Simulation summary

PBE gives ordered ZrSe0.5Te1.5 in #156 (shear strain of +3% between the [11-20] and [0001] directions) a density of states within about 0.2 eV of the Fermi energy of 0.297 states/eV per atom.
PW91 predicts that B20 MnSi has a density of states within about 0.2 eV of the Fermi energy of 0.628 states/eV per atom, a spin polarization P close to the Fermi level of -44.09 % and a highest spin moment of any atom of 0.972 μ_B. Experiment gives it an ordered moment of 0.4 μB (cubic B20, for Mn, helimagnetic ordered state).
revTPSS gives In4NP2Sb in #115 (shear strain of +6.75% between the [001] and [100] directions) (remark: doubtful) a density of states within about 0.2 eV of the Fermi energy of 0.078 states/eV per atom.
PBEsol predicts that AuPb4Pd in #97 (-2.4% biaxial strain parallel to (001)) has a density of states within about 0.2 eV of the Fermi energy of 0.421 states/eV per atom.
optB88-vdW gives NbS3SeW in #156 (-1.6% biaxial strain parallel to (0001)) a density of states within about 0.2 eV of the Fermi energy of 0.443 states/eV per atom.
PBEsol gives RbBiO3 in Pm-3m a density of states within about 0.2 eV of the Fermi energy of 0.428 states/eV per atom.
LDA predicts that C2Re5ScSn2 in #139 has a density of states within about 0.2 eV of the Fermi energy of 0.879 states/eV per atom.
AM05 gives Ge2Pd3PtSi2 in #6 (lattice fixed to that of Pd3NiGe2Si2) a density of states within about 0.2 eV of the Fermi energy of 0.281 states/eV per atom.
PBEsol gives MoSi6W2 in #12 a density of states within about 0.2 eV of the Fermi energy of 0.085 states/eV per atom, a GH of 196.4 GPa, a VRH Young's modulus of 457.9 GPa, a Poisson's ratio νH in the Hill approximation of 0.166, an isotropic aggregate VP of 7.484 km/s and a polycrystalline shear wave velocity of 4.737 km/s.
r2SCAN gives CHf2N3Nb2 in #6 (-0.75% biaxial strain parallel to (001)) a density of states within about 0.2 eV of the Fermi energy of 0.251 states/eV per atom, a strain energy of 2.371 meV/atom and an average in-plane stress (σxx + σyy)/2 (tensile > 0) of -4.246 GPa.
PBEsol gives Nb2CIn MAX phase in P63/mmc a density of states within about 0.2 eV of the Fermi energy of 0.443 states/eV per atom.
PBE predicts that O6PbRu2Sr in #38 (+2.4% biaxial strain parallel to (001)) has a density of states within about 0.2 eV of the Fermi energy of 0.532 states/eV per atom.